DFT results

Q: What does DFT (LDA) give for BaCu$_{2}$In(11-20) (R-3m) (9.0 Å thick layer)?
A: The density of states within about 0.2 eV of the Fermi level is 0.688 states/eV per atom.